First-principles data

HSE06 gives monoclinic rubidium yttrium chloride (Rb3YCl6) (space group P2_1/c) a theoretical min. direct gap of 6.64 eV, a theoretical density of 2.64 g/cc and a signed distance to the hull of all other phases (positive above) of -21 meV/atom.
r²SCAN+U gives monoclinic YCdO2Cl (space group P2/m) a V/N of 16.9 Å^3/atom.
HSE06 predicts that monoclinic AlAsTe3 (space group P2_1/m) has a theoretical min. direct gap of 1.32 eV.
r2SCAN gives Cs3NiO4 (space group I-42m) a V/N of 24.1 Å^3/atom.
r²SCAN+rVV10 predicts that tetragonal CrSbO4 (space group I4_1md) has an E_f of -2.02 eV/atom.
r2SCAN predicts that hexagonal TiTaGeC (space group P6_3mc) (spin-unpolarized) has an E_f of -0.73 eV/atom.
an optimally tuned hybrid (PBE-based) predicts that KLaSe2 (space group R-3m) has a tuned fraction of short-range exact exchange of 36.6 % and a quadratic spread of the Wannier function used to tune the functional of 2.65 Å².
HSE06 predicts that monoclinic thallium bismuth telluride (Tl3BiTe3) (space group Cc) has a theoretical min. direct gap of 0.92 eV.
PBE predicts that tetragonal SrRh4Sn2 intermetallic (space group I4/mcm) has a net magnetic moment μ of 0.00 μB per atom.
r²SCAN+rVV10 gives tetragonal rubidium thallium selenide (RbTlSe2) (space group I4/mcm) a −ΔE_rxn for O2 uptake of 3.14 eV per molecule and a first-step O2 uptake by mass of 5.4 %.
r2SCAN gives orthorhombic RaSr2TeO6 (space group Imm2) a theoretical band-gap energy of 3.91 eV.
r2SCAN predicts that orthorhombic Eu(OH)Br2 (space group Pmmn) has a V/N of 21.8 Å^3/atom.
HSE06 gives triclinic (C2H3N3)2(I2) (space group P-1) a theoretical min. direct gap of 3.44 eV.
r2SCAN gives orthorhombic Ca5SiAs2 (space group Cmcm) a V/N of 27.0 Å^3/atom.
r2SCAN predicts that monoclinic KLaSiSe4 (space group P2_1) has a theoretical density of 4.15 g/cc and a cohesive energy (E_coh) of 4.30 eV/atom.
r2SCAN gives cubic LuMgPtIn intermetallic (space group F-43m) a V/N of 19.2 Å^3/atom.
r²SCAN+rVV10 gives rhombohedral sodium lanthanum titanium oxide (NaLaTi2O6) (space group R32) an E_f of -3.37 eV/atom.
r²SCAN+U predicts that orthorhombic potassium zinc iron fluoride (KZnFeF6) (space group Imma) has a theoretical min. direct gap of 2.88 eV.
r2SCAN gives Na2Be2O3 (space group I213) an electronic dielectric permittivity εel (r2SCAN meta-GGA) of 2.40.
r2SCAN gives tetragonal manganese germanide (MnGe2) (space group I4/mcm) a net magnetic moment μ of 0.00 μB per atom.
Experimentally, LiBF4 (P3121) has a density of 1.967 g/cm³. r²SCAN+rVV10 gives LiBF4 (space group I-42m) a theoretical density of 2.63 g/cc, a signed distance to the hull of all other phases (positive above) of 33 meV/atom and a cohesive energy (E_coh) of 5.08 eV/atom.
r2SCAN gives Ba2NiTeO6 (space group Fm-3m) a net magnetic moment μ of 0.00 μB per atom.
r2SCAN gives monoclinic Pb2PdGe2O7 (space group C2/c) a theoretical density of 6.92 g/cc and a cohesive energy (E_coh) of 4.53 eV/atom.
r2SCAN gives orthorhombic potassium chromium sulfide (K3CrS4) (space group Fmm2) a V/N of 27.7 Å^3/atom.